Computed values

- fluorinated m-HfO2(001), 7.6 F nm⁻² in bridging sites, recoil ejection of HfF2 from the surface, E_kick = 15.49 eV away from the surface along its normal, on HfF2 as a whole incl. bridging ligands, single run, 4 Hf-O and 2 F-Hf anchoring bonds, Hf 1.13 Å below the topmost atom, 1.06 nm² cell, 0 K, fragment tracked as kicked atoms with attached ligands, dissociated ones removed: r²SCAN molecular dynamics (remark: may be off, as the trajectory didn't conserve energy well) largest surface-ward force on the departing fragment 6.56 eV/Å, height gained by the departing fragment at the maximum pull-back force 0.46 Å
- 4H-SiC (P63mc), C on Si's site next to a vacancy of Si, on the hexagonal site of Si and the quasi-cubic site of Si, net spin 3 μB at charge -1 and 2 μB at charge -2: HISS (remark: the spin is unsure; from an extrapolated curve; such barriers missed their lab check, and real ones can be far lower) Eb,n (classical, CC diagram, q = -1 before capture) 0.18 eV
- pre-reactive complex for the silylation reaction ReCl5 + SiH4 → Re(SiH3)Cl4 + HCl in the gas phase, multiplicity = 3: ωB97X-V H–Cl distance (bond formed in the reaction) 2.65 Å, H-Cl MBO (bond formed on reaction) 0.00
- cobalt disilicide (No. 225), randomly distributed substitutional Pd on Co sites, concentration 36% on the cobalt sublattice, 12.1 per 100 sites overall: r²SCAN on PBEsol geometries approximate Co share of the projected DOS at the Fermi level 50 %, approximate Si share of the projected DOS at the Fermi level 32 %, approximate Pd share of the projected DOS at the Fermi level 17 %
- Sr/W-codoped Hf0.5Zr0.5O2 in the antipolar Pbca phase, 6.25 cation% Sr and 6.25 cation% W, zero pressure, one Hf14Zr14Sr2W2O64 SQS: r²SCAN (remark: not checked against measurements) short lattice constant of the pseudocubic cell 5.057 Å, median of the three pseudocubic lattice parameters 5.112 Å, longest cell edge in the pseudocubic setting 5.257 Å
- hydroxyl-covered α-Al2O3(0001) surface bearing 15.3 bridging OH groups nm⁻², reaction O-Co(C5H5)* + H2O → O-Co(OH)* + CpH (co-reactant's ligand exchange; following O-H* + CoCp2 → O-Co(C5H5)* + CpH; the grafted Co is bonded to one O and two OH of the surface), 1.37 nm² supercell: rev-vdW-DF2//r²SCAN+rVV10 (remark: r2SCAN+rVV10 missed its lab check on barriers; a higher saddle may lie on the way; the reference surface isn't in its lowest form; the reference surface relaxed to a lower form; the surface rearranged as it relaxed) barrier height referenced to the adsorbed state 1.20 eV, TS energy vs. separated reactants 0.56 eV, reverse barrier height with respect to the products in their adsorbed state 0.33 eV, maximum uphill energy along the full pathway through desorption, from any state to any later one 1.44 eV
- AlCu (No. 12), defect pair of a F interstitial and the Cu vacancy, Cu vacancy on Wyckoff 4i, NN Al at 2.38 Å, β = 125°: r²SCAN (remark: not checked against measurements; a lower pair with a displaced host atom isn't counted) defect formation energy relative to the lowest-energy F site at the Cu-rich limit where a native defect becomes spontaneous 0.00 eV, defect formation energy relative to the lowest-energy F site at the Al-rich limit where a native defect becomes spontaneous 0.00 eV, relative formation energy of F (most stable site = 0) at chemical potentials midway between the two limits 0.00 eV
- free-standing 4-cation-layer (0001) slab of hexagonal P-3m1 La2O3, 2 F for each of 3 O removed from each face per 53 Å² cell, 2×2, Miller indices referred to a 3.9 × 3.9 × 6.1 Å cell: r²SCAN+rVV10 (remark: not checked against measurements; the film left that phase as it relaxed, and what it became depends on the search; the phase may yet survive in DFT) average nearest-neighbour bond length in cation plane 1 counted inwards from the surface (mean of upper and lower faces) 2.447 Å, average nearest-neighbour bond length in cation plane 2 counted inwards from the surface (mean of upper and lower faces) 2.428 Å
- non-crystalline In–Ga–Zn oxide with [In]:[Ga]:[Zn] = 3:1:2, O atom (bonded to 3 In; 3.27 Å from the defect) at an O vacancy with one H 3.3 Å away (charge -1; as H on metal; the missing O was bonded to 3 In and 1 Zn; the metals nearest to the vacant site are In at 1.7 Å, In at 2.1 Å, In at 2.5 Å, In at 2.7 Å and Zn at 3.7 Å): HSE06 on r²SCAN geometries (remark: such values missed their lab check; a learned potential made the glass; it may ionize in a larger cell; metals trap two of the electrons, and in HSE06 such forms are almost never as stable as charge +1) NQCC C_Q for ¹⁷O 4.50 MHz
- a-SiO2 terminated by OH at an areal density of 4.1 nm⁻², band of the antisymmetric C-H stretch of CH3 bonded to O (the lower in wavenumber of 2 such; one mode per cell) at the reacting site after the step O-H* + O-Hf(OMe)3* → (O)2Hf(OMe)2* + MeOH (earlier: Hf(OMe)4 monomer binds at O-H and loses OMe as MeOH), 1.5 nm² surface cell: GGA-PBEsol (remark: not checked against measurements; one small patch, and a learned potential made the glass; the product may have lower forms; rough, from few k-points) IR band intensity per simulation cell (sum over both field directions parallel to the surface) 13 km/mol
- Al/W-codoped ZrO2 in the antipolar Pbca phase, 6.25 cation% Al and 3.12 cation% W, zero pressure, one Zr29Al2WO64 SQS: GGA-PBEsol (remark: not checked against measurements) energy above the polar orthorhombic phase (Pca2_1) 4.7 meV per formula unit
- gas-phase dissociative electron attachment e⁻ + Mn(OH)(hfac) → Mn(OH)⁻ + hfac, hfac: hexafluoroacetylacetonato: ωB97M-V//ωB97X-D3(BJ) (remark: not checked against measurements) thermodynamic threshold (T = 0 K) 3.62 eV
- interstitial H in a non-crystalline In-Sn-Zn mixed oxide (In:Sn:Zn = 4:1:1 by moles of metal), N = 150 atoms, sample 5: HSE (remark: a learned potential made the glass; not checked against measurements; the RPA puts such levels lower in energy) E_CBM − ε(+1/-1) for the lowest-energy site at each q (hydride only at q = -1) -1.35 eV, E_CBM − ε(+1/-1), each charge state in its own ground-state site -0.94 eV
- platinum (No. 225), I interstitial, ground-state site, I source gas: I2: r²SCAN+rVV10 on rescaled r²SCAN geometries (remark: not checked against measurements; run without spin, though r2SCAN would give the crystal moments; the small cell strains the interstitial, raising its energy) E_sol (no ZPE) 7.47 eV, solution energy with zero-point vibrational energy (ZPVE) evaluated at the r2SCAN level 7.50 eV
- reaction in water in which H2O2, acting with HCl, oxidizes the Si–Ge bond of SiH(GeH3)(OH)-GeH3 (a molecular model of SiGe), extra explicit H2O: 3, etchant: 1 M and preassociated, oxidation: multistep: LC-ωPBE-D3(BJ)/SMD//B3LYP-D4 (remark: this method missed its lab check; ωB97M-V's barriers for Ge and SiGe are far above those from measured etch rates) maximum Gibbs energy rise from the reactants or any minimum to a later transition state at 25 °C 111.6 kJ/mol, log₁₀(k_TST/s⁻¹) per bond (25 °C, [preassociated etchant] = 1 M) -6.8
- GaAs(100)-(2×2), ending in As-S pairs, recoil ejection of Ga from the surface, kick along the outward normal to the Ga atom, which has 3 Ga-As and 1 Ga-S bonds to the surface and lies 1.50 Å below the highest atom, 1.28 nm² cell at 0 K, one trajectory after a recoil of 9.38 eV: r²SCAN molecular dynamics potential energy change at 10.19 fs 0.93 eV, potential energy change at 21.97 fs 2.59 eV, potential energy change at 35.38 fs 3.28 eV, potential energy change at 47.48 fs 3.44 eV, potential energy change at 62.59 fs 3.59 eV, potential energy change at 78.1 fs 3.90 eV
- a-InGaO (In:Ga = 3:1), O atom (bonded to 3 In and 1 Ga at 1.90 to 2.34 Å), pristine, quenched model 8: r²SCAN (remark: such values missed their lab check; a learned potential made the glass) NQCC C_Q for ¹⁷O -2.70 MHz, electric-field-gradient (EFG) asymmetry η 0.35
- 6-atom magnesium cluster on the (111) surface of iridium, most stable structure that is 3D or stands on the surface: r²SCAN+rVV10 shortest intracluster Mg–Mg distance 2.95 Å, nearest-neighbour distance to surface Ir 2.59 Å, cluster net charge from Bader analysis 5.49 e, net Hirshfeld spin moment of the cluster 0.0 Bohr magnetons, adhesion energy from a single-point free-cluster reference at the supported geometry (positive if bound) 13.22 eV
- ordered Hf0.5Zr0.5O2 (No. 7), defect pair of a Ta substitutional on Hf and an Y substitutional on Zr, polar orthorhombic phase, Hf and Zr in alternate (001) planes, charge +1, spin 1/2, about C1 symmetry, nucleus: O with 2 Hf at 2.05 to 2.28 Å and 1 Zr at 2.17 Å, 2.39 Å from the atom with the most spin: HSE (remark: a lower, rearranged state exists) ¹⁷O principal hyperfine coupling constant (smallest in magnitude) 6.39 MHz, intermediate-magnitude principal value of the ¹⁷O hyperfine tensor 7.16 MHz, largest-magnitude principal value of the ¹⁷O hyperfine tensor -119 MHz, core spin-polarisation contribution to A_iso(¹⁷O) 36.1 MHz
- one added water molecule (whole or as two hydroxyls) in amorphous Ga2O3, at a site beside a void where it rests at charge 0 as two hydroxyls, with O bonded to Ga at 1.89 Å, Ga at 2.10 Å, and O bonded to Ga at 1.87 Å, Ga at 1.90 Å, Fermi level at the conduction band minimum, against water vapour: r²SCAN (remark: a learned potential made the glass; not checked against measurements, and a related check on crystals missed; without dispersion; one site in one model; includes a lasting rearrangement of the glass) formation energy in charge state 0 -0.98 eV
- decomposition of adsorbed Al(N(CH3)2)Cl2 to adsorbed AlCl2 and N(CH3)2 on aluminum-terminated NiAl(100): RPBE//rev-vdW-DF2 (remark: this method puts whole depositions too far uphill) reaction energy with each species adsorbed separately 0.13 eV
- the reaction SiH2Cl2* → SiH2Cl* + Cl* on Si-terminated PtSi(011) (axes b < a < c) precovered with 15.8 Si per nm², 1.58 nm² cell: harmonic transition-state theory on optB88-vdW//rev-vdW-DF2 (remark: the same calculation in rev-vdW-DF2 missed its lab check on clean surfaces' barriers; the search may have missed a lower arrangement of the layer) lg(k_fwd/s⁻¹) at 200 °C 6.1, lg(k_fwd/s⁻¹) at 300 °C 7.1, lg(k_fwd/s⁻¹) at 400 °C 7.9, log10 of the reactive sticking probability at 300 °C -4.4
- amorphous In-Ga-Zn oxide (In:Ga:Zn = 5:1:3), Zn atom (neighbours O at 1.87, 1.94, 2.05 and 2.14 Å; nearest metal Zn at 2.78 Å; 2.74 Å from the defect) at an O vacancy (charge +2; the missing O was bonded to 2 In and 2 Zn; nearest metals In at 2.3 Å, In at 2.5 Å, Zn at 2.5 Å, Zn at 2.7 Å and Zn at 2.8 Å): r²SCAN (remark: such values missed their lab check; a learned potential made the glass; includes a lasting rearrangement of the glass; the sign means little, as η is near 1) C_Q(⁶⁷Zn) -31.6 MHz, electric-field-gradient (EFG) asymmetry η 0.92
- hexagonal wurtzite Al0.67Sc0.33N(0001) slab between the Ti-terminated (111) surfaces of two TiN electrodes shorted together, 8 cation planes thick, ordered alloy with zigzag chains of the rarer cation, rock-salt TiN strained to fit the film, single domain, with 1/3 O added for each outermost cation at its top interface, polarized toward the top interface: PBEsol on r²SCAN+rVV10 geometries (remark: not checked against measurements; the electrode is strained by up to 5.6%) top-interface n-type SBH change from its stoichiometric value -0.21 eV
- Ga vacancy near the Si3N4 interface on both polar faces of Al0.25Ga0.75N, 3.2 Å into the Al0.25Ga0.75N from interface 1, the metal face, (0001), of Al0.25Ga0.75N against Si3N4, at a site bonded to 4 N, Fermi level at the VBM of Al0.25Ga0.75N, against α-Ga: r²SCAN (remark: one site in one model; a broken-symmetry spin state; not checked against measurements) defect formation energy in charge state +1 7.17 eV
- adsorbed H2 reacting with adsorbed Cl to give adsorbed HCl plus adsorbed H on the Ni/Si-terminated (111) surface of NiSi precovered with 6.9 Cl per nm², supercell area of 1.16 nm²: optB88-vdW//rev-vdW-DF2 (remark: not checked against measurements; the layer rearranges into a higher form than its reference, and a lower one may exist) reaction energy with each species adsorbed separately 0.57 eV
- iridium dioxide (No. 136), Na substitutional on Ir, Δμi ≤ 0 and vacancy E_f ≥ 0 as the only bounds on the rich limits, no limits from other compounds: PBEsol on r²SCAN geometries (remark: not checked against measurements) Na impurity formation energy in the Ir-rich limit, referenced to bulk Na -0.18 eV, Na impurity formation energy in the O-rich limit, referenced to bulk Na -2.84 eV
- TaSi2 (P6222), P migration by the interstitial mechanism, on the way P takes a site of Si and pushes that atom out, at the highest saddle for diffusion in three dimensions, P next to 4 Si and 3 Ta, host Si displaced off the lattice sites: r²SCAN Bader charge on P -2.04 e, P Bader volume 16.6 Å³
- reaction Ru(CH2CHCHCH2)(PhEt)* → Ru(CH2CHCHCH)(PhEt)* + H* on Ru(0001) precovered with 7.5 H per nm², 1.59 nm² cell, PhEt: ethylbenzene: harmonic transition-state theory on r²SCAN+rVV10//rev-vdW-DF2 (remark: the same calculation in rev-vdW-DF2 missed its lab check on clean surfaces' barriers; a bond is so stretched that an adsorbate may be little more than its pieces; the barrier may be far too high, as the path may not begin at the reactant's lowest pose; may be too fast, as any rise to the separated fragments isn't counted) lg(k_fwd/s⁻¹) at 200 °C 5.5, lg(k_fwd/s⁻¹) at 300 °C 6.7, lg(k_fwd/s⁻¹) at 400 °C 7.5
- non-crystalline In–Ga–Zn oxide with [In]:[Ga]:[Zn] = 10:1:1, In atom (with a share of the trapped electrons; neighbours O at 2.13, 2.19, 2.30, 2.35 and 2.58 Å; nearest metal In at 3.20 Å; 2.01 Å from the defect) at an O vacancy (charge 0; the missing O was bonded to 4 In; nearest metals In at 1.8 Å, In at 2.0 Å, In at 2.4 Å, In at 2.7 Å and In at 3.9 Å): r²SCAN (remark: such values missed their lab check, which had only other elements; a learned potential made the glass) ¹¹⁵In nuclear quadrupole coupling constant (C_Q) 142 MHz, electric-field-gradient (EFG) asymmetry η 0.46
- Al3Hf (No. 139), Hf-rich by 0.2 at.%, D0_22 phase: PBEsol + dilute-defect thermodynamics (remark: the same calculation in r2SCAN missed its lab check on diffusion in compounds; a lower path may exist) Ea,eff(Hf_i, basal, 300 °C), formation + migration 2.82 eV
- reaction 4/3 ScSi(s) + SiCl4(g) → 4/3 ScCl3(s) + 7/3 Si(s): optB88-vdW//rev-vdW-DF2 (remark: not checked against measurements) ZPE-uncorrected reaction energy (electronic energies only) -4.25 eV, ΔrG at 200 °C, pi = 1 bar for every gas -3.38 eV, ΔrG at 300 °C, pi = 1 bar for every gas -3.21 eV, ΔrG at 400 °C, pi = 1 bar for every gas -3.04 eV